We ran HSE06 hybrid DFT on TlFeCl6 (space group R-3) (spins parallel) and found that its calculated band-gap energy is 1.82 eV.

When Pb3SnS4 (space group Cmmm) is calculated with r2SCAN meta-GGA, the elastic Debye temperature θD is 242.6 K.

When InAl₂NAs₂ (space group P3m1) (lattice fixed to that of InGa₂NAs₂) is calculated with HSE06 hybrid DFT, the calculated band-gap energy is 0.00 eV.

We ran HSE06+D3 on BiSeCl (space group P21/m) and found that its calculated band-gap energy is 1.82 eV.